Compound	Space group	System	Functional	Remark	Result
baddeleyite-type HfO2	-	complex formed by a calcium-for-hafnium substitution and a hydrogen interstitial defect, charge -1, C1 symmetry, local vibrational mode: the 3rd highest of 3, a bend or wag of H across its bond to O	r2SCAN	may lie within the host's longitudinal optical band	fractional contribution of the defect's hydrogen atom to the kinetic energy of the mode 0.57; fraction of the mode's kinetic energy on a nearby O atom (larger contribution of 2 such atoms) 0.13; squared amplitude of the normalized mass-weighted eigenvector on a nearby O atom (smaller value of 2 such atoms) 0.10; squared amplitude of the normalised mass-weighted eigenvector on one O atom at a distance of 0.99 Å from the defect H 0.07
gaseous SeO2	-	name: selenium dioxide	r²SCAN-D4//ωB97X-D3(BJ)	not checked against measurements	adiabatic ionization energy 11.48 eV; electron affinity at the fixed neutral geometry 1.60 eV; vertical detachment energy (VDE) of the anion 2.00 eV
3C-SiC	-	hydrogen-for-carbon substitution	r²SCAN with HSE06 band edges	an unsure finite-size correction	charge-state transition level (3+/+) referenced to the VBM 0.94 eV; charge-state transition level (3+/+) under the CBM 1.28 eV
gas-phase dissociative electron attachment e⁻ + SbPhCl2 → SbCl2 + Ph⁻	-	-	PBE0-D3(BJ)//ωB97X-D3(BJ)	not checked against measurements	0 K thermochemical threshold energy 1.93 eV
beta-Ga2O3	C2/m	interstitial Ga, in its lowest form at each charge	HSE06	not checked against measurements	charge-state transition level (3+/+) referenced to the VBM 3.57 eV; pressure coefficient of the (+3/+1) transition level relative to the valence band maximum 9 meV/GPa; pressure coefficient of the depth of the (+3/+1) charge transition level below the conduction band edge 38 meV/GPa
a-InGaZnO4 (cooling rate 270 K/ps)	-	O atom (bonded to 3 Ga; to 2 Ga without the defect; 3.64 Å from the defect) at interstitial H (charge -1; as a hydroxyl; nearest metals Ga at 2.5 Å, Ga at 2.6 Å, Zn at 2.6 Å, Ga at 2.8 Å and Zn at 2.9 Å)	HSE06 on r²SCAN geometries	such values missed their lab check; a learned potential made the glass; it may ionize in a larger cell; metals trap two of the electrons, and in HSE06 such forms are almost never as stable as charge +1	¹⁷O quadrupolar coupling constant C_Q 5.39 MHz
Ba-doped monoclinic Hf0.5Zr0.5O2 (P21/c) with Ba on 3.12% of cation sites and charge-compensating vacancies on 1.56% of O sites	-	in-plane lattice fixed to the polar phase's (001) plane at 0% biaxial strain, most stable orientation of this phase, one Zr16Hf15BaO63 special quasirandom structure	r²SCAN+rVV10	-	mean Born dynamical charge of Ba 2.88 e; mean Born dynamical charge of Hf 5.17 e; mean Born dynamical charge of Zr 5.24 e; mean Born dynamical charge of O -2.61 e
a free-standing (100) film of 6 cation layers cut from antipolar orthorhombic (Pbca) ZrO2	-	indexed on a 10.1 × 5.3 × 5.1 Å cell, with 2 HF taken up on each face per 27 Å² cell	LDA on r²SCAN+rVV10 geometries	not checked against measurements	surface energy γ (mean of both faces, relative to the crystal and free HF at 0 K) -1.0 J/m²; E_rel w.r.t. monoclinic P21/c bulk and HF(g) at 0 K -256.5 meV per cation; total energy of the corresponding bulk phase relative to the bulk m-phase (P21/c) 26.4 meV per cation; adsorption energy per HF relative to the bare film (negative if favorable) -2.477 eV
model 4 of the polar SiO2/4H-SiC interfaces	-	C dangling bond (backed by three Si, a C adatom on the hollow site) (charge +1; 0.3 Å into the amorphous SiO2 from the interface at the Si face (0001) of 4H-SiC; nearest its centre are C at 0.0 Å, Si at 2.0 Å and Si at 2.0 Å) in a stack	PBEsol on HSE06 geometries	atoms' shifts narrowly missed their lab check; one small model of the interface	initial-state O 1s core-electron binding energy shift (ΔCEBE) induced by the defect on one atom lying 3.6 Å from its centre, the higher in value of 2 classes at that radius 0.36 eV; defect-induced O 1s core-level binding energy shift (initial-state approximation, single atom at 3.7 Å from the defect centre, lower-valued of 2 groups there) 0.28 eV; initial-state O 1s core-electron binding energy shift (ΔCEBE) induced by the defect on one atom lying 3.7 Å from its centre, the higher in value of 2 classes at that radius 0.41 eV; defect-induced Si 2p core-level binding energy shift (initial-state approximation, single atom at 3.7 Å from the defect centre, lower-valued of 2 groups there) 0.21 eV; initial-state Si 2p core-electron binding energy shift (ΔCEBE) induced by the defect on one atom lying 3.7 Å from its centre, the higher in value of 2 classes at that radius 0.48 eV; mean initial-state Si 2p core-electron binding energy shift (ΔCEBE) induced by the defect on 2 atoms lying 3.8 Å from its centre 0.48 eV
gaseous WCpH2	-	name: (cyclopentadienyl)dihydridotungsten	binary-encounter-Bethe (BEB) theory on Hartree-Fock orbitals with an ωB97M-V threshold	not checked against measurements; Hartree-Fock's electronic state may differ from DFT's; a ground state's spin is unsure	maximum of the total ionization cross section σ_ion(E) for electron collisions 16.5 Å²; electron kinetic energy at the ionisation cross-section peak (E_peak) 70 eV
gas-phase abstraction reaction of NbF5 with SiH3 to give NbF4 and SiH3F	-	-	ωB97X-D3(BJ)	-	q_Nb (Hirshfeld, product 1) 1.03 e; d(Si–F) of the new bond in the second product 1.61 Å; Mayer bond index for the Si-F bond formed in the second product 1.06; Si Hirshfeld charge (product 2) 0.43 e
non-crystalline SiOCN with 11 atom % H (represented by Si40O40N18C10H14)	-	reaction Si-C + H2O → Si-OH + H-C of one molecule with one Si-C bond, at one 1.86 Å bond picked as typical, with the attacked Si bonded to 2 O, 1 N and 1 C, and the leaving C to 2 H and 2 Si at angles of 109°, 110° and 112° to the bond, before the molecule comes	r²SCAN+rVV10	the glass is a bond-switching model	net atomic charge on the attacked Si (Bader) 3.12 e; net atomic charge of the leaving C from Bader analysis -1.48 e
an adlayer of PhEt on Ru(10-15)	-	1.35 nm² cell, PhEt: ethylbenzene	optB88-vdW//rev-vdW-DF2	not checked against measurements; a forced packing, past saturation	average E_ads at 4.4 adsorbates/nm², negative for exothermic adsorption -0.38 eV
the transition state of the gas-phase addition MoO2F2 + H2O → MoO(OH)2F2	-	singlet path	ωB97X-D3(BJ)	-	H-O distance (breaking bond) 1.26 Å; H-O Mayer bond order (breaking bond) 0.39; length of the developing molybdenum–oxygen bond 2.09 Å; Mo–O Mayer bond order (forming bond) 0.66; length of the developing hydrogen–oxygen bond 1.18 Å; H–O Mayer bond order (forming bond) 0.50
gaseous AlCl2(NMe2)	-	name: dichloro(dimethylamido)aluminium	CCSD(T)//ωB97X-D3(BJ)	not checked against measurements	adiabatic ionization energy 8.52 eV; adiabatic electron affinity 0.67 eV; vertical detachment energy (VDE) of the anion 1.76 eV
zircon-type HfSiO4	-	complex formed by a vacancy on the hafnium sublattice and a hydrogen interstitial defect, defect charge 0, electron spin 1/2, point symmetry ~C1	DD-PBE0 on HSE06 geometries	this charge is never the stable one	spin population summed over all H atoms 0.00 electrons; spin population summed over all Hf atoms -0.01 electrons; spin population summed over all O atoms 1.01 electrons; spin population summed over all Si atoms -0.01 electrons